Computed values

Within r²SCAN, W on Ga's site with added H near the interface of amorphous SiO2 on amorphous InGaZnO4 (model 2) (6.8 Å into the amorphous InGaZnO4 from interface 1) (remark: one site in one model; includes a wider rearrangement of the stack; an unsure charge correction; not checked against measurements) is found to have a binding energy (positive if bound) relative to interstitial H 5.0 Å into the amorphous InGaZnO4 (Fermi level at the VBM of amorphous InGaZnO4) of 0.74 eV and a binding energy (positive if bound) relative to interstitial H 5.0 Å into the amorphous InGaZnO4 (Fermi level at the CBM of amorphous InGaZnO4) of 0.74 eV.